Formula	Method	Smallest cross-interface atomic separation [Å]	Interface dipole barrier [eV]
ScSe(100) [Fm-3m]/Rb$_2$S(111) [Fm-3m] interface	r²SCAN+rVV10	3.48	0.725
Ag(111) [Fm-3m]/GaF$_3$(0001) [R-3c] interface, fit 2	r²SCAN+rVV10	2.28	-2.77